amorphous indium zinc oxide with an atomic In:Zn ratio of 5:1, O atom (neighbours In at 2.10 Å (which has 5 O), Zn at 2.10 Å (4 O), In at 2.11 Å (6 O), In at 2.40 Å (6 O); 3.01 Å from the defect) at an O vacancy holding one H (charge +1; as H on metal; the missing O was bonded to 4 In; nearest metals In at 2.0 Å, In at 2.4 Å, In at 2.5 Å, In at 2.7 Å and Zn at 3.1 Å) | HSE06 ΔSCF on r2SCAN geometries (remark: not checked against measurements; a learned potential made the glass; without the cell's charged background, about 0.2 eV higher per unit of positive charge) | core-level O 1s binding-energy shift (relative to its element's mean in the defect-free film): 0.24 eV
4H-SiC(112̄0) with 7.5 O per nm² adsorbed onto the initially bare surface, reaction H2O(g) → O(surface) + H2(g), 1.07 nm^2 surface supercell | HSE06//r2SCAN+rVV10 (remark: r2SCAN+rVV10 missed its lab check on metals; a rebuilt layer, which a real surface needn't reach) | mean reaction energy (from zero up to this coverage): -1.65 eV